Simulation summary

1. Sc$_8$Si (space group I4/mmm): DFT (r2SCAN) mean atomic volume 23 Å3/atom
2. cerium disilicide (110) surface (space group I4$_1$/amd), 8.6 Å slab: hybrid DFT (HSE06) (remark: doubtful: it includes the strain energy of another functional's geometry) surface energy σ 0.9 J m⁻²
3. hexagonal close-packed titanium (10-11) surface, 11.0 Å slab: DFT (PBEsol) calculated electronic band gap 0.0 eV; vs measured: bulk Ti (P63/mmc): band gap = 0 eV (a metal, no gap)
4. FeNiB (space group Pmma): r2SCAN+rVV10 density of electronic states g(E) within roughly 0.4 eV on either side of the Fermi level 0.633 states/eV per atom, degree of spin polarisation around E$_F$ -59.19 %, largest on-site spin moment 2.683 Bohr magnetons
5. La3Pd2NiSn3 (space group P-62m), (10-10) surface, 6.6 Å film: hybrid DFT (HSE06) electron work function 2.6 eV
6. Ga7AlN8 (space group P3m1), Mg substituting for Ga (site 2 of 7), 14.3% Mg: ωB97X (remark: doubtful: the moment doesn't fit the electron count, so bands are partly filled on this k-mesh) calculated largest energy gap near the Fermi level 1.504 eV, calculated energy gap between occupied and unoccupied states 0.000 eV, total magnetization of the cell 0.625 Bohr magnetons, largest on-site spin moment 0.568 Bohr magnetons
7. Y$_3$CuGa$_2$Al$_3$ (space group P31m), neutral Al vacancy, 27 atoms/cell: r2SCAN+SOC density of electronic states g(E) within roughly 0.4 eV on either side of the Fermi level 0.356 states/eV per atom
8. MgScCu$_2$ (110) surface (space group Fm-3m), 8.9 Å slab: r2SCAN+D3(BJ) electron work function 3.6 eV